Computed values

Within rev-vdW-DF2, atomic hydrogen on the Si-terminated (011) surface of IrSi (lattice axes b < a < c), precovered with 2.5 CH2CHCH2 per nm² (surface cell area 1.57 nm²) is found to have a shortest H–Ir bond length between adsorbate and surface of 1.60 Å.